First-principles data

monoclinic LuLaTl2S4 in C2/m / DFT-PBE / formation energy per atom -1.49 eV per atom
rhombohedral CuLiPO4 in R-3 / DFT-PBEsol (remark: not the ground state; doubtful: it includes the strain energy of another functional's geometry) / formation energy per atom -1.72 eV per atom
GeCSi6 in Cm / DFT-PBEsol / formation energy per atom 0.18 eV per atom
orthorhombic In2B3As5 in Imm2 / PET-OMAD-S (machine-learned potential) / formation energy per atom 0.14 eV per atom
tetragonal Ni9ErGe4 in I4/mcm / DFT-PBE / formation energy per atom -0.38 eV per atom
tetragonal Sn5MgO6 in P4mm / revPBE (remark: doubtful: it includes the strain energy of another functional's geometry) / formation energy per atom -1.30 eV per atom
WMoSe4 in P-6m2 / DFT (LDA) (remark: doubtful: it includes the strain energy of another functional's geometry) / formation energy per atom -0.67 eV per atom
orthorhombic BiSb3Se2Te4 in Imm2 / TPSS (remark: doubtful: it includes the strain energy of another functional's geometry) / formation energy per atom -0.01 eV per atom